First-principles data

When the polar Pca2₁ phase of HfO₂ with 6.25 cat.% Ce ((111) film with εxx = εyy = +2% in the film plane, one Hf₃₀Ce₂O₆₄ SQS supercell, homogeneous reversal via space group Pbcm, O atoms traversing the cation planes) is calculated with r²SCAN+rVV10, the mean anion–cation relative displacement is 0.762 Å and the path-averaged Z* per anion is -2.05 e.
We ran r²SCAN+rVV10 on polar orthorhombic (space group No. 29) Hf₀.₅Zr₀.₅O₂ co-substituted with Gd (6.25% of cation sites) and Sc (6.25% of cation sites) plus compensating O-site vacancies (3.12% of O sites) (zero stress, one Hf₁₄Zr₁₄Gd₂Sc₂O₆₂ SQS supercell, coherent switching, oxygen moving across the cation planes, Pbcm pathway) (remark: the polar phase is strongly distorted) and found that its mean anion–cation relative displacement is 0.798 Å and its path-averaged Z* per anion is -1.99 e.
When HfO₂ in the polar orthorhombic phase (space group Pca2_1, No. 29) with uncompensated V_O on 1.56% of O sites ((001) film at -2% biaxial strain, Hf32O63 cell, uniform polarization reversal through the tetragonal structure) is calculated with r²SCAN+rVV10, the mean anion–cation relative displacement is 0.612 Å and the path-averaged Z* per anion is -2.02 e.
We ran r²SCAN+rVV10 on Sc,F-codoped polar orthorhombic ZrO₂ (Pca2₁) with Sc on 12.5% of cation sites and F on 6.25% of anion sites (zero stress, one Zr₂₈Sc₄O₆₀F₄ SQS supercell, coherent switching, oxygen moving across the cation planes, Pbcm pathway) and found that its mean anion–cation relative displacement is 0.702 Å and its path-averaged Z* per anion is -1.88 e.
When Pca2₁ Hf₀.₅Zr₀.₅O₂ with 6.25% Al on cation sites, compensated by vacancies on 1.56% of O sites ((001) film, -3% biaxial strain, Hf₁₅Zr₁₅Al₂O₆₃ SQS cell, homogeneous polarization switching with polar and spacer layers interchanged) is calculated with r²SCAN+rVV10, the mean anion–cation relative displacement is 0.514 Å and the path-averaged Z* per anion is -2.07 e.
When polar orthorhombic (Pca21) Hf0.5Zr0.5O2 with Ge on 6.25% of the cation sites ((001) film at -2% biaxial strain, one quasi-random Hf15Zr15Ge2O64 cell, uniform polarization reversal through the tetragonal structure) is calculated with r²SCAN+rVV10, the mean anion–cation relative displacement is 0.535 Å and the path-averaged Z* per anion is -2.00 e.
When polar orthorhombic (space group No. 29) HfO₂ co-substituted with La (6.25% of cation sites) and Ce (3.12% of cation sites) plus compensating O-site vacancies (1.56% of O sites) (zero stress, one Hf₂₉La₂CeO₆₃ SQS supercell, coherent switching, oxygen moving across the cation planes, Pbcm pathway) is calculated with r²SCAN+rVV10, the mean anion–cation relative displacement is 0.728 Å and the path-averaged Z* per anion is -2.04 e.
When Sr-Sn co-doped wurtzite AlN with 4.17% Sr and 4.17% Sn on the cation sites (stress-free, single Al₄₄Sr₂Sn₂N₄₈ special quasirandom structure, collective polarization reversal through the hexagonal-BN-like intermediate) is calculated with r²SCAN+rVV10, the mean anion–cation relative displacement is 1.189 Å and the path-averaged Z* per anion is -2.97 e.
When Pca2₁ ZrO₂ with 3.12% Mg on cation sites, compensated by vacancies on 1.56% of O sites ((111) film with εxx = εyy = 0% in the film plane, one Zr₃₁MgO₆₃ SQS supercell, homogeneous reversal via space group Pbcm, O atoms traversing the cation planes) is calculated with r²SCAN+rVV10, the mean anion–cation relative displacement is 0.707 Å and the path-averaged Z* per anion is -2.00 e.
When polar orthorhombic (Pca21) HfO2 with Ca on 3.12% of the cation sites and compensating vacancies on 1.56% of the O sites ((001) film at -2% biaxial strain, one quasi-random Hf31CaO63 cell, uniform polarization reversal with oxygen crossing the cation planes, through Pbcm) is calculated with r²SCAN+rVV10, the mean anion–cation relative displacement is 0.684 Å and the path-averaged Z* per anion is -1.97 e.
We ran r²SCAN+rVV10 on Pca2₁ HfO₂ with 6.25% Sc on cation sites, compensated by vacancies on 1.56% of O sites (zero stress, one Hf₃₀Sc₂O₆₃ SQS supercell, coherent switching, oxygen moving across the cation planes, Pbcm pathway) and found that its mean anion–cation relative displacement is 0.699 Å and its path-averaged Z* per anion is -2.03 e.
We ran r²SCAN+rVV10 on Pca2₁ Hf₀.₅Zr₀.₅O₂ with 6.25% Sc on cation sites, compensated by vacancies on 1.56% of O sites ((111) film with εxx = εyy = 0% in the film plane, one Hf₁₅Zr₁₅Sc₂O₆₃ SQS supercell, homogeneous reversal via space group Pbcm, O atoms traversing the cation planes) and found that its mean anion–cation relative displacement is 0.704 Å and its path-averaged Z* per anion is -2.02 e.